- orthorhombic TiCuB (Cmcm): r2SCAN+SOC electronic density of states near the Fermi level (within about 0.2 eV) 0.328 states/eV per atom
- hexagonal Sc4InSiC2 (P-6m2), at the lattice parameters of Sc4InGeC2: DFT (r2SCAN) electronic density of states near the Fermi level (within about 0.2 eV) 0.373 states/eV per atom
- trigonal YScCu2Ga2 (P-3m1), at 6 gigapascals: DFT-PBEsol electronic density of states near the Fermi level (within about 0.2 eV) 0.492 states/eV per atom
- tetragonal La2Sc2Si2N (I4/mmm): MS-PBEl electronic density of states near the Fermi level (within about 0.2 eV) 0.791 states/eV per atom
- tetragonal ordered Zr2Ge0.5Si0.5 (I422), ε_biax = -4.5% in the (100) plane, all other strains zero: hybrid DFT (HSE06) electronic density of states near the Fermi level (within about 0.2 eV) 0.333 states/eV per atom, E_strained − E_unstrained 88.62 meV per atom, mean in-plane normal stress in the tension-positive convention -17.87 GPa
- tetragonal Ca2AgIn (P4/mmm): DFT (LDA) electronic density of states near the Fermi level (within about 0.2 eV) 0.685 states/eV per atom
- Cu4Si (I4/m), +1.5% uniaxial strain along [001]: optB88-vdW electronic density of states near the Fermi level (within about 0.2 eV) 0.271 states/eV per atom, E_strained − E_unstrained 0.815 meV per atom, applied uniaxial stress (σ > 0 for tension) 1.537 GPa
- tetragonal PdCu4 (I4/m), +2.25% [001] uniaxial strain: LDA (VWN) electronic density of states near the Fermi level (within about 0.2 eV) 0.326 states/eV per atom